Computed values

formula & case & theory & remark & E$_{seg}$^FS, interstitial solute from bulk CoSi to the CoSi fracture surface (negative = bound) [eV] \\
\hline
interstitial C at the coincidence interface of B20 CoSi(001) with O-terminated α-quartz SiO2(0001) & one solute per 1.54 nm² of interface, lattice-matched at 8:7 surface cells with a 0° twist, mismatch strain of 2.9% and 1.8% taken up by SiO$_{2}$ & r2SCAN meta-GGA & not checked against measurements; an idealized interface, with no sites tried inside the SiO2; the partner has distorted; may not be fully relaxed; the host has moments that may be an artifact; the interface was relaxed in a higher electronic state; the fracture surfaces are metastable; the conductor would break within itself first; the bare oxygen-rich face may have a lower form & -3.81 \\